Simulation summary

- GeBiSbTe₄, atomically thin sheet: DFT (PBE) (remark: doubtful) CBM depth below vacuum 4.6 eV
- PbBr₂, atomically thin sheet: MS2 CBM depth below vacuum 4.1 eV